compound; system; functional; remark; result
an As dangling bond (backed by three Ga) near the interface of HfO2 on GaAs(110); 1.2 Å into the GaAs from interface 2, the lower (110) face of GaAs against HfO2, total charge 0, reaction: As• + NH3 → As-NH2 + H; r²SCAN; "one path at one site in one model; the released atom ends up bonded, not free; not checked against measurements"; "initial-state energy relative to the isolated neutral dangling bond and gas-phase NH₃ -0.42 eV; energy of the final state with respect to the neutral dangling bond plus free NH₃ 1.50 eV"
Si dangling-bond defect backed by Ge, O and Si, one each, near the interface of HfO₂/SiO₂ on Si₀.₅Ge₀.₅(001) strained to Si; 0.7 Å into the Si0.5Ge0.5 from interface 1, the upper (001) face of Si0.5Ge0.5 against SiO2, total charge 0, reaction: Si• + NH3 → Si-NH2 + H; HISS; "one path at one site in one model; the molecule starts bonded to another atom; the released atom ends up bonded, not free; not checked against measurements"; initial-state energy relative to the isolated neutral dangling bond and gas-phase NH₃ -1.82 eV